Computed values

1. amorphous InGaZnO4 (cooled at 270 K/ps), O atom (bonded to 1 In, 1 Ga and 1 Zn; 2.33 Å from the defect) at an O vacancy holding one H (charge +1; as H on metal; the missing O was bonded to 1 Ga and 3 Zn; nearest metals Ga at 1.8 Å, Zn at 2.1 Å, Zn at 2.3 Å, Zn at 2.8 Å and Zn at 2.9 Å): DFT (r2SCAN) (remark: not checked against measurements; a learned potential made the glass; without the cell's charged background, about 0.2 eV higher per unit of positive charge; with the core hole its sign may differ) initial-state contribution to the O 1s binding energy shift from the average over O atoms in the defect-free film -0.31 eV, O 1s binding energy shift in the initial-state approximation, relative to the same atom without the defect 0.32 eV